Relaxed structures from a DFT study of a regular Ge-Ge bond near the interface of GeO2 on Ge(001)

They can include metastable forms and reference structures, such as a clean host or a free molecule. Learned potentials proposed many of the starting structures, and made any amorphous part.

A periodic cell (Ge124H6O63), relaxed in r2SCAN:
193
Lattice="11.3532 0 0 0 11.3532 0 0.4811 -0.3806 28.5721" pbc="T T T"
O 8.286 1.831 0.009
O 5.776 0.592 0.643
O 8.675 8.443 0.693
O 3.126 2.81 0.794
H 11.249 5.347 1.007
Ge 7.426 7.316 1.278
Ge 2.008 7.422 1.298
Ge 9.874 9.619 1.307
Ge 7.236 1.344 1.36
Ge 1.937 1.641 1.404
Ge 4.25 4.059 1.397
Ge 3.814 9.177 1.437
Ge 10.249 4.32 1.518
Ge 5.9 2.844 2.737
Ge 2.945 5.616 2.723
Ge 8.645 5.652 2.733
Ge 0.199 8.426 2.654
Ge 5.729 8.373 2.733
Ge 3.028 11.187 2.661
Ge 8.621 11.205 2.696
Ge 0.193 2.729 2.78
Ge 4.481 1.293 4.082
Ge 10.068 1.284 4.112
Ge 10.105 7.051 4.128
Ge 7.173 9.836 4.133
Ge 1.526 9.899 4.136
Ge 1.551 4.204 4.183
Ge 7.25 4.245 4.187
Ge 4.412 6.926 4.201
Ge 3.022 2.732 5.508
Ge 8.682 2.758 5.535
Ge 2.974 8.434 5.532
Ge 8.653 8.451 5.535
Ge 0.126 5.605 5.588
Ge 5.815 5.567 5.649
Ge 0.111 11.263 5.587
Ge 5.832 11.272 5.591
Ge 1.57 1.345 6.95
Ge 7.267 1.339 6.987
Ge 4.399 4.119 7.019
Ge 10.081 4.163 6.995
Ge 1.569 7.014 6.989
Ge 7.257 7.03 6.985
Ge 4.396 9.839 6.98
Ge 10.051 9.844 7.01
Ge 2.972 -0.086 8.374
Ge 8.659 -0.079 8.438
Ge 0.166 2.749 8.402
Ge 5.837 2.721 8.426
Ge 2.98 5.575 8.417
Ge 8.655 5.592 8.391
Ge 5.829 8.431 8.409
Ge 11.489 8.414 8.41
Ge 4.386 1.308 9.822
Ge 10.11 1.329 9.843
Ge 7.252 4.179 9.815
Ge 4.423 6.997 9.835
Ge 10.065 6.987 9.836
Ge 1.576 9.837 9.804
Ge 1.567 4.153 9.857
Ge 7.229 9.847 9.859
Ge 11.533 -0.119 11.243
Ge 8.691 2.79 11.223
Ge 3.004 8.438 11.236
Ge 5.765 -0.109 11.26
Ge 3.003 2.727 11.275
Ge 5.824 5.556 11.258
Ge 11.483 5.572 11.258
Ge 8.654 8.408 11.268
Ge 7.193 1.394 12.558
Ge 1.577 7.008 12.623
Ge 1.611 1.26 12.693
Ge 4.409 4.157 12.716
Ge 10.093 4.16 12.722
Ge 7.218 6.977 12.691
Ge 4.372 9.836 12.748
Ge 10.119 9.818 12.664
Ge 8.615 -0.033 13.878
Ge 5.839 2.721 14.127
Ge 11.557 2.682 14.07
Ge 2.951 5.599 14.076
Ge 8.661 5.604 14.132
Ge 5.771 8.368 14.131
Ge 11.576 8.391 14.111
Ge 2.977 -0.116 14.256
Ge 7.304 9.857 15.306
Ge 10.056 1.242 15.368
Ge 1.618 4.106 15.49
Ge 7.251 4.162 15.548
Ge 10.166 6.963 15.538
Ge 4.508 1.262 15.642
Ge 4.263 7.015 15.609
Ge 1.553 9.772 15.725
Ge 9.157 8.938 16.566
Ge 10.881 10.759 16.726
Ge 8.939 2.881 16.779
Ge 3.326 3.023 16.932
Ge 11.34 5.267 16.871
Ge 5.627 5.445 16.868
Ge 6.015 11.123 16.897
O 10.089 4.096 17.319
Ge 2.962 8.401 17.291
O 4.483 4.246 17.534
H 6.909 0.628 17.792
O 6.391 6.427 18.15
H 0.578 5.655 18.207
O 8.408 8.808 18.184
O 8.455 2.154 18.331
O 10.793 0.142 18.358
O 2.545 2.42 18.41
Ge 4.731 9.7 18.415
O 2.112 7.44 18.6
O 10.701 7.494 19.345
O 3.988 11.027 19.325
O 6.758 3.909 19.581
Ge 6.378 7.18 19.731
Ge 9.206 8.374 19.674
O 5.549 8.72 19.663
O 1.114 9.75 19.723
Ge 8.257 3.01 19.832
Ge 0.976 8.009 19.819
Ge 11.062 10.783 19.922
Ge 2.625 2.892 20.091
O 9.656 3.981 20.182
O 3.864 4.095 20.319
O 7.981 7.408 20.44
O 1.143 3.708 20.491
O 9.709 9.826 20.528
Ge 5.515 4.397 20.737
O 5.607 6.131 20.914
Ge 4.001 0.167 20.985
O 11.456 0.733 20.98
O 2.866 1.483 21.099
O 8.045 1.898 21.167
Ge 10.975 3.879 21.319
O 5.613 0.663 21.44
O 1.268 7.59 21.494
O 3.585 10.161 21.999
Ge 6.593 1.915 22.146
O 10.905 5.429 22.075
O 5.903 3.526 22.21
O 10.689 2.756 22.619
Ge 11.206 1.091 22.671
Ge 0.439 6.726 22.784
O 5.816 8.443 22.978
O 10.012 -0.002 23.27
Ge 4.447 9.488 23.354
O 3.295 2.93 23.543
O 10.474 7.576 23.622
O 1.261 0.972 23.707
O 6.992 1.541 23.79
O 7.735 6.433 23.818
H 3.84 3.617 23.946
O 1.709 6.224 23.885
O 4.664 6.1 24.027
Ge 6.137 7.105 24.086
O 3.244 8.592 24.247
O 5.02 10.811 24.349
Ge 2.079 2.246 24.588
Ge 3.168 6.882 24.61
Ge 6.577 0.135 24.727
Ge 9.285 6.767 24.65
O 7.91 10.351 24.694
Ge 9.521 -0.278 24.934
O 0.939 3.499 24.985
O 10.043 5.261 25.098
O 10.511 9.8 25.571
O 6.019 7.743 25.729
H 9.499 0.978 25.778
O 2.902 1.535 25.957
Ge 11.172 4.306 26.028
O 8.852 7.658 26.11
O 3.06 6.573 26.327
O 6.477 0.745 26.369
O 1.766 10.234 26.397
O 10.157 3.073 26.758
O 0.512 7.771 26.881
Ge 7.31 7.976 26.878
Ge 11.609 9.494 26.872
Ge 2.707 0.19 27.043
Ge 6.568 4.744 27.343
O 0.752 5.122 27.266
Ge 1.704 6.608 27.468
O 4.238 10.805 27.47
O 7.023 9.549 27.574
Ge 5.973 10.978 27.609
O 7.124 6.741 28.176
Ge 9.348 3.107 28.327
O 1.774 0.695 28.432
O 7.897 4.086 28.421
O 10.976 10.027 28.416
O 5.229 4.582 28.557
H 4.748 8.902 28.567

A periodic cell (Ge124H6O63), relaxed in r2SCAN:
193
Lattice="11.3532 0 0 0 11.3532 0 0.4811 -0.3806 28.5721" pbc="T T T"
O 8.237 1.858 0.034
O 4.612 5.058 0.031
H 4.273 9.248 0.003
O 7.193 4.426 0.137
O 5.771 0.521 0.661
O 8.671 8.449 0.699
O 3.117 2.813 0.809
H 11.203 5.342 0.951
Ge 7.427 7.322 1.302
Ge 1.988 7.4 1.295
Ge 9.873 9.617 1.323
Ge 7.202 1.325 1.381
Ge 1.924 1.633 1.377
Ge 4.205 4.084 1.43
Ge 3.797 9.158 1.44
Ge 10.225 4.332 1.535
Ge 5.872 2.85 2.734
Ge 0.19 8.416 2.666
Ge 5.712 8.367 2.745
Ge 3.011 11.181 2.654
Ge 8.609 11.202 2.709
Ge 0.177 2.723 2.767
Ge 2.906 5.619 2.765
Ge 8.643 5.672 2.771
Ge 4.459 1.296 4.083
Ge 10.055 1.286 4.118
Ge 7.158 9.833 4.146
Ge 1.517 9.896 4.141
Ge 1.518 4.193 4.202
Ge 7.235 4.24 4.19
Ge 4.397 6.926 4.221
Ge 10.1 7.059 4.162
Ge 3 2.726 5.52
Ge 8.667 2.759 5.544
Ge 2.962 8.438 5.548
Ge 0.107 5.6 5.615
Ge 8.638 8.455 5.557
Ge 0.1 11.262 5.593
Ge 5.811 11.274 5.596
Ge 5.803 5.561 5.662
Ge 1.554 1.341 6.966
Ge 7.251 1.338 6.995
Ge 4.383 4.115 7.03
Ge 10.06 4.16 7.015
Ge 1.559 7.013 7.005
Ge 7.243 7.026 7.001
Ge 4.383 9.841 6.996
Ge 10.04 9.849 7.025
Ge 2.958 -0.087 8.393
Ge 0.152 2.747 8.418
Ge 5.823 2.72 8.439
Ge 2.969 5.574 8.432
Ge 8.638 5.591 8.412
Ge 5.816 8.43 8.424
Ge 11.477 8.414 8.424
Ge 8.645 -0.075 8.451
Ge 4.373 1.308 9.838
Ge 7.236 4.177 9.834
Ge 1.563 9.835 9.823
Ge 10.097 1.33 9.859
Ge 1.554 4.153 9.872
Ge 4.411 6.995 9.851
Ge 10.054 6.988 9.852
Ge 7.217 9.847 9.873
Ge 8.681 2.792 11.241
Ge 5.754 -0.108 11.275
Ge 11.519 -0.119 11.262
Ge 2.99 2.729 11.292
Ge 5.811 5.556 11.278
Ge 11.474 5.574 11.276
Ge 2.992 8.435 11.255
Ge 8.642 8.41 11.285
Ge 7.185 1.394 12.572
Ge 1.567 7.006 12.647
Ge 1.597 1.263 12.71
Ge 4.396 4.158 12.737
Ge 10.084 4.163 12.74
Ge 7.208 6.978 12.708
Ge 10.107 9.819 12.684
Ge 4.361 9.834 12.762
Ge 8.6 -0.033 13.899
Ge 5.835 2.724 14.14
Ge 11.546 2.686 14.093
Ge 2.941 5.597 14.106
Ge 5.762 8.37 14.15
Ge 11.565 8.393 14.133
Ge 8.654 5.609 14.151
Ge 2.966 -0.117 14.266
Ge 7.294 9.857 15.331
Ge 10.038 1.247 15.387
Ge 1.607 4.104 15.523
Ge 4.507 1.255 15.642
Ge 7.242 4.17 15.567
Ge 4.256 7.021 15.632
Ge 10.156 6.966 15.562
Ge 1.542 9.781 15.743
Ge 9.151 8.943 16.593
Ge 10.87 10.771 16.748
Ge 8.922 2.884 16.804
Ge 3.337 3.007 16.936
Ge 11.326 5.268 16.9
Ge 5.622 5.453 16.895
Ge 6.002 11.122 16.922
O 10.078 4.093 17.345
Ge 2.95 8.409 17.304
O 4.486 4.236 17.539
H 6.894 0.634 17.811
H 0.557 5.662 18.236
O 6.378 6.406 18.204
O 8.4 8.82 18.211
O 10.772 0.172 18.373
O 8.423 2.169 18.361
O 2.63 2.352 18.429
Ge 4.711 9.703 18.444
O 2.098 7.443 18.605
O 10.694 7.513 19.37
O 3.957 11.024 19.36
O 6.722 3.897 19.641
Ge 9.203 8.398 19.704
O 5.52 8.711 19.692
O 1.106 9.769 19.684
Ge 6.372 7.184 19.774
Ge 0.974 8.03 19.827
Ge 8.242 3.028 19.861
Ge 11.066 10.806 19.931
Ge 2.65 2.909 20.082
O 9.636 4.003 20.201
O 3.811 4.197 20.308
O 1.11 3.652 20.378
O 7.976 7.436 20.474
O 9.711 9.856 20.547
Ge 5.468 4.405 20.771
Ge 4.026 0.167 21.015
O 11.507 0.739 20.991
O 5.638 6.13 20.983
O 3.016 1.588 21.18
O 8.052 1.945 21.226
Ge 11 3.904 21.286
O 5.672 0.577 21.455
O 1.292 7.66 21.507
O 10.973 5.489 21.958
O 3.573 10.183 22.041
Ge 6.579 1.887 22.159
O 5.729 3.429 22.218
O 10.785 2.806 22.62
Ge 11.286 1.131 22.682
Ge 0.446 6.766 22.771
O 5.836 8.46 22.979
O 10.086 0.067 23.319
Ge 4.451 9.48 23.374
O 10.447 7.629 23.542
O 1.403 1.006 23.622
H 3.837 3.306 23.703
O 6.945 1.564 23.821
O 7.747 6.424 23.786
O 2.919 3.522 23.913
O 1.682 6.243 23.894
O 4.688 6.097 23.994
Ge 6.15 7.102 24.065
O 3.266 8.558 24.258
O 5.039 10.794 24.376
Ge 3.181 6.835 24.594
Ge 9.305 6.773 24.59
Ge 6.592 0.13 24.746
Ge 1.999 2.267 24.694
O 7.952 10.385 24.672
O 10.235 5.315 24.876
Ge 9.553 -0.242 24.965
O 0.549 2.973 25.338
O 10.49 9.802 25.617
O 6.055 7.707 25.723
H 9.512 0.999 25.832
O 3.015 1.463 25.874
Ge 11.037 4.302 26.05
O 8.883 7.567 26.11
O 3.068 6.548 26.317
O 6.497 0.716 26.396
O 1.767 10.23 26.379
O 9.694 3.451 26.783
O 0.514 7.759 26.884
Ge 7.343 7.932 26.873
Ge 11.623 9.485 26.886
Ge 2.747 0.167 27.011
O 0.76 5.079 27.193
Ge 1.7 6.572 27.441
Ge 6.5 4.73 27.457
O 4.255 10.753 27.465
O 7.06 9.515 27.552
Ge 5.991 10.928 27.615
O 7.144 6.721 28.192
O 1.802 0.721 28.376
Ge 9.183 3.183 28.436
O 11.021 10.015 28.446

A periodic cell (Ge124H6O63), relaxed in r2SCAN:
193
Lattice="11.3532 0 0 0 11.3532 0 0.4811 -0.3806 28.5721" pbc="T T T"
H 4.344 9.328 0.047
O 5.134 4.876 0.233
O 5.733 0.519 0.559
O 3.175 2.877 0.818
H 11.126 5.415 0.995
Ge 9.773 8.956 1.137
Ge 2.019 7.467 1.221
Ge 7.043 1.486 1.302
Ge 1.996 1.686 1.449
O 9.231 10.609 1.371
Ge 10.169 4.356 1.544
Ge 7.667 7.311 1.53
Ge 3.887 9.184 1.481
Ge 4.253 4.101 1.56
Ge 8.437 0.071 2.736
Ge 2.903 5.702 2.739
Ge 0.21 8.307 2.721
Ge 3.057 11.191 2.708
Ge 0.193 2.774 2.772
Ge 5.815 8.366 2.795
Ge 5.818 2.85 2.885
Ge 8.712 5.645 2.982
Ge 10.075 1.328 4.131
Ge 1.511 9.898 4.144
Ge 4.47 1.252 4.2
Ge 1.56 4.223 4.205
Ge 4.428 6.944 4.235
Ge 7.182 9.868 4.19
Ge 7.258 4.208 4.305
Ge 10.219 6.987 4.313
Ge 3.014 2.741 5.557
Ge 8.709 2.747 5.625
Ge 2.981 8.446 5.563
Ge 8.697 8.464 5.574
Ge 0.104 11.274 5.6
Ge 0.211 5.565 5.735
Ge 5.807 5.57 5.707
Ge 5.858 11.264 5.689
Ge 1.56 1.349 6.986
Ge 7.267 7.046 7.015
Ge 4.394 9.837 7.038
Ge 7.29 1.341 7.067
Ge 4.398 4.125 7.075
Ge 10.098 4.154 7.084
Ge 1.625 7.027 7.073
Ge 10.068 9.862 7.057
Ge 2.971 -0.073 8.414
Ge 8.662 5.611 8.434
Ge 8.677 -0.079 8.504
Ge 0.173 2.735 8.472
Ge 5.846 2.735 8.475
Ge 3.013 5.584 8.496
Ge 0.153 8.429 8.453
Ge 5.838 8.432 8.456
Ge 4.391 1.318 9.858
Ge 10.121 1.329 9.911
Ge 1.575 4.159 9.905
Ge 7.26 4.197 9.858
Ge 4.45 7.002 9.9
Ge 10.076 7.003 9.873
Ge 1.585 9.852 9.85
Ge 7.235 9.85 9.904
Ge 0.192 -0.116 11.299
Ge 5.77 -0.099 11.294
Ge 3.013 2.736 11.313
Ge 8.698 2.807 11.264
Ge 5.846 5.565 11.318
Ge 11.489 5.584 11.294
Ge 8.661 8.415 11.307
Ge 3.014 8.452 11.276
Ge 7.194 1.411 12.586
Ge 1.623 1.275 12.731
Ge 1.581 7.023 12.657
Ge 7.237 6.99 12.739
Ge 10.121 9.822 12.701
Ge 4.412 4.167 12.752
Ge 10.099 4.18 12.759
Ge 4.378 9.851 12.783
Ge 8.617 -0.019 13.897
Ge 11.567 2.702 14.097
Ge 2.956 5.613 14.104
Ge 11.571 8.398 14.145
Ge 5.839 2.733 14.156
Ge 8.677 5.623 14.179
Ge 5.78 8.384 14.159
Ge 2.985 -0.1 14.288
Ge 7.306 9.883 15.327
Ge 10.061 1.258 15.376
Ge 1.617 4.132 15.518
Ge 7.248 4.18 15.568
Ge 4.271 7.032 15.627
Ge 10.174 6.982 15.597
Ge 4.512 1.277 15.671
Ge 1.545 9.794 15.737
Ge 9.156 8.972 16.591
Ge 10.884 10.79 16.75
Ge 8.93 2.885 16.774
Ge 6.01 -0.22 16.922
Ge 3.326 3.044 16.942
Ge 11.338 5.269 16.922
Ge 5.634 5.466 16.894
O 10.074 4.099 17.323
Ge 2.938 8.406 17.275
O 4.483 4.266 17.542
H 6.889 0.623 17.84
O 6.404 6.419 18.191
O 8.379 8.872 18.198
O 8.448 2.129 18.309
H 0.561 5.601 18.278
O 10.806 0.185 18.376
O 2.527 2.464 18.416
Ge 4.685 9.714 18.397
O 2.074 7.42 18.553
O 10.657 7.519 19.298
O 3.929 11.052 19.282
O 6.746 3.874 19.556
O 5.484 8.718 19.64
Ge 9.188 8.425 19.678
O 1.111 9.736 19.657
Ge 8.245 2.973 19.816
Ge 6.364 7.212 19.753
Ge 0.943 8 19.773
Ge 11.093 10.798 19.925
Ge 2.626 2.948 20.092
O 9.65 3.931 20.171
O 3.857 4.166 20.303
O 1.138 3.739 20.516
O 7.96 7.483 20.462
O 9.73 9.858 20.538
Ge 5.523 4.384 20.723
Ge 3.958 0.184 20.947
O 11.548 0.712 20.999
O 5.685 6.111 20.953
O 2.897 1.555 21.104
O 8.032 1.848 21.135
Ge 10.954 3.852 21.326
O 5.598 0.625 21.367
O 1.217 7.583 21.445
O 3.461 10.198 21.943
Ge 6.572 1.867 22.102
O 10.847 5.413 22.056
O 5.897 3.483 22.176
O 5.68 8.405 22.514
O 10.683 2.711 22.619
Ge 11.294 1.076 22.691
Ge 0.437 6.687 22.746
Ge 4.411 9.438 23.196
O 10.182 -0.1 23.297
O 3.419 2.93 23.617
O 7.737 6.404 23.578
Ge 6.131 7.119 23.645
O 10.489 7.524 23.629
O 1.363 1.027 23.703
O 6.98 1.495 23.74
O 1.775 6.124 23.718
O 4.721 6.048 23.801
H 3.98 3.599 24.029
O 3.265 8.504 24.137
O 5.017 10.764 24.169
Ge 9.227 6.672 24.543
Ge 3.228 6.778 24.465
Ge 6.554 0.065 24.637
Ge 2.143 2.299 24.617
O 7.925 10.332 24.581
O 1.001 3.575 24.935
Ge 9.529 11.017 24.909
O 9.983 5.164 25.015
O 6.014 8.143 25.083
H 9.523 0.923 25.749
O 10.298 9.659 25.683
Ge 11.177 4.309 25.971
O 8.682 7.496 26.011
O 2.871 1.623 26.06
O 3.216 6.236 26.143
O 1.084 7.773 26.143
O 6.403 0.647 26.282
O 1.494 10.506 26.31
Ge 7.038 7.961 26.461
Ge 11.674 9.26 26.632
O 10.358 2.994 26.804
Ge 2.635 0.221 27.057
O 0.654 5.257 27.203
Ge 1.844 6.581 27.227
O 6.317 6.613 27.297
O 6.872 9.42 27.422
O 4.138 10.722 27.386
Ge 5.888 10.898 27.525
O 8.18 4.452 27.643
Ge 9.333 3.246 28.222
O 11.251 8.81 28.269
O 1.799 0.651 28.532
O 8.463 1.73 28.504
Ge 7.025 5.505 28.459
